DFT results

According to r2SCAN ΔSCF on r2SCAN+rVV10 geometries, an O atom (in OH; bonded to H, and to Si of the surface; one of 2 alike) of reacted H2O2 (split into 2 × OH (on Si)) on pristine p(2×2)-reconstructed Si(100) with buckled dimers (adsorption density 0.85 nm⁻²) (remark: not checked against measurements; other products may be lower) has an O 1s binding energy shift relative to the O atom bonded to H and O in gas-phase H2O2 of -3.81 eV, an initial-state part of the O 1s shift (relative to O bonded to H and O in gaseous H2O2) of -1.00 eV and a final-state (screening) part of the O 1s shift (relative to O bonded to H and O in gaseous H2O2) of -2.81 eV.
At the r2SCAN+rVV10 level, polar orthorhombic HfO2 (space group 29) with cation-site Lu at 12.5% and compensating O vacancies on 3.12% of the O sublattice (zero pressure, single Hf28Lu4O62 SQS realization, uniform (no nucleation or domain walls) switching via Pbcm with through-plane O displacement past the cations) shows a mean anion displacement relative to the cations of 0.752 angstrom and an average dynamical charge per anion along the switching path of -2.02 e.
According to r2SCAN+rVV10, one He atom in a-Ga2O3 (at rest in the lowest-energy site of one cell, centered 2.72 Å from the nearest atom of the pristine glass, shortest contact He–O 2.76 Å) (remark: a learned potential made the glass) has a q_Bader(He) of -0.02 e, a displacement of the most displaced atom of the amorphous host of 0.04 angstrom and a ΔE_strain of the amorphous host of 0.00 eV.
According to r2SCAN with semicore states, an O atom (bonded to 1 In, 1 Ga and 2 Zn at 1.84 to 2.21 Å) in amorphous InGaZnO4 of low density (4.75 g/cm³) (defect-free, quenched sample 7) (remark: such values missed their lab check; a learned potential made the glass) has a ¹⁷O quadrupolar coupling constant C_Q of -3.07 MHz.
At the r2SCAN-D4/SMD//B3LYP-D4 with 12 explicit outer waters level, the acid dissociation [Ru(H2O)6]²⁺ ⇌ [Ru(OH)(H2O)5]⁺ + H⁺ in water (remark: the same calculation in ωB97M-V/SMD missed its lab check; the method's mean absolute error on like measurements is 2.6 log units; a structure keeps a stray imaginary mode) shows an acid ionization constant (pK_a) at 25 °C of 5.5.
At the RPBE level, Al–vacancy pair on the Re sublattice in Re2Al [I4/mmm] (remark: the same calculation in r2SCAN missed its lab check on diffusion in compounds) shows an in-plane migration energy E_m (⊥ c) of 2.23 eV and an activation energy for diffusion in the basal plane (formation + migration), stoichiometric crystal at 300 °C of 5.04 eV.
According to LAK + Boltzmann transport with a constant relaxation time, BaRu2P2 [I4/mmm] (DFT-r2SCAN optimised crystal structure) (remark: the same calculation in r2SCAN missed its lab check on Hall coefficients for a constant mean free path) has a 295 K ordinary Hall coeff. (low field, B along a, − for electrons, + for holes) of 3.95 ×10⁻¹⁰ m³/C, a low-field ordinary R_H (295 K, H ∥ c) of -5.95 ×10⁻¹⁰ m³/C and an orientationally averaged weak-field ordinary Hall coefficient at 295 K of 0.650 ×10⁻¹⁰ m³/C.
At the HSE level, the Mn interstitial in zinc-blende Ge0.5Si0.5 (remark: a lower state may be missing; this method missed its lab check on levels) shows a spectral width of the emission at T = 300 K (e⁻ capture, initial q = +2) of 0.18 eV.
According to r2SCAN ΔSCF on r2SCAN+rVV10 geometries, an S atom (bonded to H and C, and to Si of the surface) of intact adsorbed PhSH on dried a-SiO2 with strained, exposed Si atoms and 1.4 free OH groups per nm² (adsorption density 0.69 nm⁻²) (remark: not checked against measurements; one small patch, and a learned potential made the glass; the surface is metastable, as it has a lower form) has a core-level S 2p3/2 binding-energy shift (relative to S bonded to H and C in gaseous PhSH) of 1.47 eV, an initial-state part of the S 2p3/2 shift (relative to S bonded to H and C in gaseous PhSH) of 2.36 eV and a final-state (screening) part of the S 2p3/2 shift (relative to S bonded to H and C in gaseous PhSH) of -0.89 eV.
According to r²SCAN, oxygen vacancy with 2 incorporated hydrogen atoms near the interface of amorphous Al2O3 on amorphous InGaZnO4 (5.1 Å from interface 2 on the amorphous Al2O3 side) (remark: one site in one model; the passivant doesn't stay bonded at the defect; this method missed its lab check) has a d(O-H), q = +4 of 0.970 angstrom, a harmonic O-H bond-stretching frequency, q = +4 of 3656 cm⁻¹, an anharmonic oxygen-hydrogen stretching wavenumber, charge +4 of 3456 cm⁻¹, a harmonic O–²H stretching frequency, charge state +4 of 2662 cm⁻¹ and an anharmonic O-deuterium stretching vibrational frequency in the +4 charge state of 2556 cm⁻¹.
At the r2SCAN-D4//ωB97X-D3(BJ) level, the gas-phase dissociative ionization e⁻ + GaMe3(OMe2) → GaMe2(OMe2) + CH3⁺ + 2 e⁻ (remark: not checked against measurements) shows a 0 K thermochemical threshold energy of 13.21 eV.
At the r2SCAN-D4//ωB97X-D3(BJ) level, the polar dissociation of an isolated MoH2Cl molecule by electron impact to isomerized MoHCl⁺ and H⁻ (remark: not checked against measurements) shows a 0 K thermochemical threshold energy of 10.13 eV.
At the transition-state theory on HSE06-D3(BJ)//r2SCAN+rVV10 level, the reaction [C8H17O3P]H* + RuO4 → [C8H17O3P]ORuO2(OH)* at a full inhibitor layer of octylphosphonic acid (bound by OctPO3H2 + NH2* → PC8H18O3* + NH3; 4.3 per nm²), less one molecule per cell, on amorphous Si3N4 film surface with NH2 and NH site densities of 4.3 and 4.3 nm⁻², respectively (1.16 nm² surface unit cell, gas-phase pressure of 10 Pa) (remark: not checked against measurements; an unconfirmed saddle; its edge-sharing tetrahedra may be unusually reactive; its electronic state is in doubt; one patch of a glass that a learned potential made; the reference layer relaxed to a lower form; the slab has a lower form; with estimated vibrations) shows a log10 of the net rate per site in s⁻¹ at 150 °C, ignoring competing reactions of -6.5, a log10 of the net rate per site in s⁻¹ at 250 °C, ignoring competing reactions of -5.2 and a log10 of the net rate per site in s⁻¹ at 350 °C, ignoring competing reactions of -4.2.
At the optB88-vdW//rev-vdW-DF2 level, *HI → *H + *I on Mo(110), I precoverage 6.2 atoms/nm² (in-plane cell area 1.12 nm²) (remark: the same calculation in rev-vdW-DF2 missed its lab check on clean surfaces' barriers) shows an intrinsic activation energy of the surface step, from the adsorbed reactant of 0.11 eV and a reverse reaction barrier with respect to separately adsorbed products of 2.22 eV.
According to ωB97X-D3(BJ), the TS for the gas-phase reaction of MoCl5 with cyclo[NHSiH2NHSiH2] to give Mo(NHSiH2NHSiH2Cl)Cl4 (doublet path; second reactant: a molecular model of a silazane ring of two Si; surface modeled: silicon nitride) has a breaking molybdenum–chlorine bond distance of 2.52 angstrom, a bond order (Mayer) of the Mo–Cl bond undergoing cleavage of 0.64, a breaking silicon–nitrogen bond distance of 2.01 angstrom, a bond order (Mayer) of the Si–N bond undergoing cleavage of 0.60, an incipient Mo–N bond distance of 2.07 angstrom and a Mayer bond index for the forming Mo-N bond of 0.69.
According to HSE06 (partly with r2SCAN force constants) + T-matrix and Boltzmann transport, the Mg interstitial in C [Fd-3m] (+2 charge state, excluding phonon scattering by free carriers) (remark: the same calculation in r2SCAN missed its lab check on dopants that give free carriers; from a small supercell, whose images affect the defect strongly) has a defect density required to reduce the lattice thermal conductivity by 10% at 300 K of 1.3e+18 per cm³ and a defect density required to reduce the lattice thermal conductivity by 50% at 300 K of 1.8e+19 per cm³.
According to r²SCAN, a Ga atom (bonded to 4 O; 3.52 Å from the defect) at an O vacancy holding one H (charge +1; as H on metal; the missing O was bonded to 3 In; nearest metals In at 2.0 Å, In at 2.5 Å, Zn at 2.8 Å, In at 2.9 Å and In at 3.3 Å) in a-In–Ga–Zn–O with cation ratio In:Ga:Zn = 4:2:3 (remark: such values missed their lab check; a learned potential made the glass; the sign means little, as η is near 1) has a C_Q (e²qQ/h) of ⁷¹Ga of 15.2 MHz and an EFG tensor asymmetry of 0.90.
At the HSE06-D3(BJ) on r2SCAN+rVV10 geometries level, bilayer HfS2 in the antiparallel AbC CbA configuration (ε_biaxial = +2%, registry given bottom first, anions in caps) (remark: not checked against measurements; sensitive to the layer spacing, which this method didn't relax) shows a ΔE vs. AbC AcB stacking of 98.06 meV per unit cell.
According to LAK, SrPtIn [Pnma] (r²SCAN geometry, b < a < c setting) has a ρλ along the a axis at constant λ of 23.4 ×10⁻¹⁶ Ω m², a (ρ₀λ)_b, constant mean free path of 12.6 ×10⁻¹⁶ Ω m², a resistivity–mean free path product for transport along c, constant-λ approximation of 28.7 ×10⁻¹⁶ Ω m² and a resistivity-mean free path product ρλ in the constant-λ approximation (from the orientationally averaged conductivity) of 19.1 ×10⁻¹⁶ Ω m².
According to rev-vdW-DF2, the transition state of hydrogen in-diffusion at the (111) surface of copper (H areal density 2.0 nm⁻², path endpoints: lowest-energy sites on the surface and up to 2.15 Å below it) has a vertical offset of H above the highest atoms of the clean substrate of -0.38 angstrom, a nearest-neighbor H–Cu distance of 1.64 angstrom and a q_Bader(H) of -0.24 e.
At the r²SCAN level, GaAs [F-43m] (compressive loading in the [110] direction, uniaxial stress state) (remark: on a k-mesh that may miss the band edges; past the first instability in r2SCAN) shows a computed band gap at 16% compressive strain of 0.00 eV, a computed band gap at 16.6% compressive strain of 0.00 eV and a computed band gap at 18% compressive strain of 0.00 eV.
At the r2SCAN+rVV10//rev-vdW-DF2 level, atomic O adsorbed on Ru(0001) precovered with 1.9 chd per nm² (1.59 nm² cell, chd: 1,3-cyclohexadiene) (remark: the same calculation in rev-vdW-DF2 missed its lab check on clean surfaces; the clean surface's cell may differ in width) shows a change in adsorbate binding energy from the clean surface (positive = weakened, negative = strengthened) of -0.03 eV.
According to B2GP-PLYP-D3(BJ)//ωB97X-D3(BJ), the dissociation of RuF4 into RuF3 and F in the gas phase (remark: not checked against measurements) has a bond dissociation energy at 0 K of 3.44 eV.
At the r2SCAN-D4/SMD//B3LYP-D4 level, the aqueous cleavage of the Si-O bond of Si(OH)-O at a bridgehead of the cage Si(OSiH2O)3SiH (a cluster model of SiO2) by water (3 further explicit waters, in pure water, associative path) (remark: this method missed its lab check; the change with temperature is unreliable) shows a log10 of the reaction rate per bond in 1/s from the Eyring equation for pure water at 80 °C of -0.5 and a log10 of the reaction rate per bond in 1/s from the Eyring equation for pure water at 160 °C of 0.1.